Simulation summary

FeCoGaSi (space group F-43m), (110) surface plane, slab thickness = 7.9 Å by HSE06 (remark: doubtful: the cells may be in different spin or electronic states, so their differences needn't come from the stated change) -> work function Φ 4.84 eV
ScNiSn (space group F-43m), (110) surface plane, slab thickness = 6.5 Å by vdW-DF-cx -> work function Φ 3.95 eV
Ir4Al (space group I4/m), (110) surface plane, slab thickness = 8.5 Å by r2SCAN -> work function Φ 5.18 eV
HfPtPdCu (space group I-4m2), (100) surface plane, slab thickness = 4.0 Å by r2SCAN -> work function Φ 4.52 eV
ZrIr2 (space group I41/amd), (001) surface plane, slab thickness = 18.5 Å by HISS -> work function Φ 4.68 eV
Ga2Al3O8 (space group C2/m), (100) surface plane, slab thickness = 13.5 Å by r2SCAN -> work function Φ 7.08 eV
beta-OsP4 (space group P-1), (001) surface, 4.7 Å film by HSE06 -> work function Φ 5.03 eV
NbRh (space group Pmma), (110) surface plane, slab thickness = 3.7 Å by r2SCAN -> work function Φ 3.89 eV
Ti5Nb2 (space group C2/c), (001) surface plane, slab thickness = 13.4 Å by PBEsol -> work function Φ 3.60 eV
ordered In0.6Ga0.4Te (space group I4/mmm), (110) surface plane, slab thickness = 9.1 Å by PBEsol -> work function Φ 4.61 eV
Y2IrSi (space group Amm2), (010) surface, 4.1 Å film by PBEsol -> work function Φ 2.97 eV
TiAgAl2 (space group P4mm), (110) surface, 4.2 Å film by MS-B86bl -> work function Φ 3.98 eV
HfTaSe2Te2 (space group Cm), 2D sheet, 3-layer slab by r2SCAN (remark: doubtful) -> work function Φ 4.51 eV
Zr5Te4 (space group I4/m), (001) surface plane, slab thickness = 5.7 Å by LDA -> work function Φ 3.61 eV
YTi2Al4 (space group I4/mmm), (100) surface plane, slab thickness = 10.3 Å by HISS -> work function Φ 4.49 eV
Ti4CuZn, (110) slab, roughly 10 Å in thickness, outermost Cu sites occupied by Ni by r2SCAN (remark: doubtful: the cells may be in different spin or electronic states, so their differences needn't come from the stated change) -> work function Φ 3.94 eV